Calculated properties

We ran HSE06 on palladium replacing titanium in rutile titanium(IV) oxide (charge -2, spin 1, about D2h symmetry, nucleus: Ti with 6 O at 1.86 to 2.00 Å, 3.57 Å from the atom with the most spin, mean of 4 alike) (remark: not checked against measurements) and found that its ⁴⁷Ti quadrupolar coupling constant is -29.0 MHz and its quadrupole asymmetry parameter is 0.35.